compound, symmetry, case, theory, density of states within about 0.2 eV of the Fermi level [states/eV per atom], spin polarisation near the Fermi level [%], largest spin moment on one atom [μB]
TiFe3Al2, P4/mmm, "biaxial ε_∥ = -2.4%, (001) plane", AM05, 0.958, -51.28, 0.926